Computed values

## orthorhombic PtVB (space group Cmcm, no. 63)
r2SCAN results
C44: 149 GPa
C55: 196 GPa
C66: 163 GPa

## monoclinic Fe₂Zr₂GeSiC (space group Cm, no. 8)
r2SCAN results
C11: 307 GPa
C12: 117 GPa
C13: 68.9 GPa
C22: 260 GPa
C23: 137 GPa
C33: 248 GPa

## tetragonal Ga₂Pd₉Sc (space group P4/mmm, no. 123)
r2SCAN results
C11: 205 GPa
C12: 147 GPa
C13: 155 GPa
C33: 201 GPa
C44: 81.3 GPa
C66: 72.6 GPa

## orthorhombic SnTi₂ (space group Cmcm, no. 63)
r2SCAN results
C11: 119 GPa
C12: 76.4 GPa
C13: 106 GPa
C22: 155 GPa
C23: 66.7 GPa
C33: 182 GPa

## orthorhombic In₄Pt₂YCa (space group Amm2, no. 38)
r2SCAN results
C44: 31.2 GPa
C55: 45.3 GPa
C66: 68.5 GPa

## inverse spinel In₂MgO₄ (space group P4₁22, no. 91)
r2SCAN results
C11: 248 GPa
C12: 85.0 GPa
C13: 132 GPa
C33: 204 GPa
C44: 82.5 GPa
C66: 34.5 GPa

## BaSn4(PO4)6 (space group R-3)
r2SCAN results
C15: 1.0 GPa

## orthorhombic Al₄Mn₂Si₅O₁₈ (space group Cccm, no. 66)
r²SCAN+U results
C44: 40.7 GPa
C55: 46.8 GPa
C66: 60.1 GPa

## orthorhombic Zn₂BaSb₂ (space group Pnma, no. 62)
r²SCAN+rVV10 results
C11: 65.3 GPa
C12: 25.7 GPa
C13: 36.0 GPa
C22: 94.0 GPa
C23: 31.2 GPa
C33: 92.2 GPa

## hexagonal CuY₃SiSe₇ (space group P6₃, no. 173)
r2SCAN results
C11: 111 GPa
C12: 37.9 GPa
C13: 46.4 GPa
C33: 67.0 GPa
C44: 32.3 GPa

## hexagonal CuRhBa (space group P6̄m2, no. 187)
r2SCAN results
C11: 116 GPa
C12: 67.7 GPa
C13: 33.4 GPa
C33: 86.2 GPa
C44: 19.5 GPa

## monoclinic AlScY₂O₆ (space group P2₁/c, no. 14)
r2SCAN results
C44: 132 GPa
C55: 107 GPa
C66: 99.0 GPa
C15: 3.2 GPa
C25: 15.5 GPa
C35: -21.6 GPa